Computed values

| Compound | System | Functional | Remark | Combined formation (lowest) and long-range migration energy, E_f + Eb, in the +2 charge state [eV] |
|---|---|---|---|---|
| V_O defect in amorphous InGaZnO4 with a low density of 5.24 g/cm³ | model 1 (168 atoms/cell), Fermi level at EC, reservoir ½O2 | HSE06 | a learned potential made the glass; not checked against measurements; corrected for the glass's own relaxation | 4.14 |